Simulation summary

clean anatase TiO2(101), O atom (in C3H7O; bonded to C, and to Ti of the surface) of the adsorbed product of the step Ti(OiPr)4 → Ti(OiPr)3* + OiPr*, coverage 0.86 per nm² by r²SCAN+rVV10 (remark: the product may have lower forms) → bond distance R(O–C) 1.42 Å, length of the O-Ti bond to the substrate 1.79 Å, perpendicular height above the outermost heavy atom of the adsorbate-free substrate 1.3 Å
adsorbate-free Ni(111), O atom (in C5MoO5; bonded to C, and to Ni of the surface; one of 2 alike) of reacted Mo(CO)6 (split into C5MoO5 (on Ni) and CO (on Ni)), coverage 1.20 per nm² by r²SCAN+rVV10 (remark: other products may be lower) → bond distance R(O–C) 1.22 Å, length of the O-Ni bond to the substrate 2.07 Å, perpendicular height above the outermost heavy atom of the adsorbate-free substrate 2.1 Å
(101) face of alpha-cristobalite SiO2 carrying 4.9 hydroxyls per square nanometre as single silanols, O atom (in a molecule with no bond to the surface; bonded to C and Ni; one of 4 alike) of intact adsorbed Ni(acac)2, coverage 0.61 per nm² by r²SCAN+rVV10 → bond distance R(O–C) 1.27 Å, bond distance R(O–Ni) 1.82 Å, perpendicular height above the outermost heavy atom of the adsorbate-free substrate 1.7 Å
bare Cu2O(111), O atom (bonded to C, and to Cu of the surface) of intact adsorbed HCOOH, coverage 0.81 per nm² by r²SCAN+rVV10 (remark: another termination may be more stable; the surface is metastable, as it has a lower form; partly dissociated, with a bond stretched by over 18%; includes a rearrangement of the slab) → bond distance R(O–C) 1.25 Å, length of the O-Cu bond to the substrate 1.85 Å, perpendicular height above the outermost heavy atom of the adsorbate-free substrate 1.3 Å